DFT results

PBEsol run on WMnFeAl (F-43m) finished: lowest ω_opt(Γ) (< 0 if imaginary) = 187.0 cm-1
r2SCAN run on SrRhGe3 (I4mm, #107), neutral antisite germanium on the rhodium sublattice (GeRh), calculated in a cell of 25 atoms finished: average displacement of first-nearest-neighbor atoms away from the defect site = 0.152 angstrom, max. displacement of host atoms = 0.159 angstrom
PBEsol+D3(BJ) run on KBO2 (R-3c, #167), tin-for-boron substitution (SnB), 1 in every 12 substituted finished: net μ_spin per cell = 1 μB, largest local magnetic moment (spin contribution) = 0.334 μB
r2SCAN run on AgNiO2, (001) surface slab, ca. 7 Å thick, in the ordered crystal's own setting finished: total magnetic moment per atom = 0.25 μ_B/atom